Within HSE06-D3(BJ)//r²SCAN+rVV10 with a ωB97M-V cluster correction, the etch step (*Si)GeI3 + H(g) → *Si• + GeHI3(g) (H• breaking the last Ge-Si back bond, from the Ge side) on Si(111) with one H on each top Si atom (surface area of 1.15 nm² per cell) (remark: r2SCAN+rVV10 missed its lab check on barriers; its electronic state is in doubt; semilocal DFT tends to lower or remove radicals' barriers) is found to have a reverse barrier (from the adsorbed products) of 1.27 eV and an overall barrier (largest rise from any state to a later one, desorption included) of 0.64 eV.
Within r²SCAN+rVV10, the etch step (*O)3GeF + HF(g) + H2O(g) → (*O)2GeF2 + *OH + H2O(g) (HF breaking the Ge-O back bond, with H2O as the proton's relay; Ge in place of the reacting Si atom) on α-cristobalite SiO2(101) with 4.9 single silanols per nm² (1.63 nm² cell) (remark: this method missed its lab check on barriers; a barrierless path may exist; a higher saddle may lie on the way; a lower path may exist; the saddle covers only a later part of the step; the saddle covers only part of the step) is found to have a reverse barrier (from the adsorbed products) of 0.11 eV.